Calculated properties

Within r²SCAN, HfRaN2 in Pna2_1 is found to have a high-frequency dielectric constant ε∞ of 5.70, a lowest Γ-point optical vibrational wavenumber of 45 cm⁻¹ and a highest zone-centre vibrational frequency including the LO shift of 838 cm⁻¹.
pyrochlore-type Zr2La2O7 was studied in HSE, where its high-frequency dielectric constant ε∞ equals 4.18, its lowest Γ-point optical vibrational wavenumber equals 47 cm⁻¹ and its highest zone-centre vibrational frequency including the LO shift equals 747 cm⁻¹.
Within r²SCAN, Sn2BeSi2O7 in P-42_1m is found to have a high-frequency dielectric constant ε∞ of 3.99, a lowest Γ-point optical vibrational wavenumber of 46 cm⁻¹ and a highest zone-centre vibrational frequency including the LO shift of 1079 cm⁻¹.
AlGaGd2O6 in P2_1/c was studied in HSE, where its high-frequency dielectric constant ε∞ equals 4.01, its lowest Γ-point optical vibrational wavenumber equals 95 cm⁻¹ and its highest zone-centre vibrational frequency including the LO shift equals 714 cm⁻¹.
Within HSE, Ca2Sb2O7 in Fd-3m is found to have a high-frequency dielectric constant ε∞ of 3.59, a lowest Γ-point optical vibrational wavenumber of 139 cm⁻¹ and a highest zone-centre vibrational frequency including the LO shift of 827 cm⁻¹.
Within HSE, Y2WO6 in P212121 is found to have a high-frequency dielectric constant ε∞ of 4.04, a lowest Γ-point optical vibrational wavenumber of 73 cm⁻¹ and a highest zone-centre vibrational frequency including the LO shift of 868 cm⁻¹.
Within HSE, Mg2GeO4 in P4_122 is found to have a high-frequency dielectric constant ε∞ of 3.06, a lowest Γ-point optical vibrational wavenumber of 145 cm⁻¹ and a highest zone-centre vibrational frequency including the LO shift of 777 cm⁻¹.
Within r²SCAN, ZnPb2Si2O7 in Fddd is found to have a high-frequency dielectric constant ε∞ of 3.76, a lowest Γ-point optical vibrational wavenumber of 21 cm⁻¹ and a highest zone-centre vibrational frequency including the LO shift of 1060 cm⁻¹.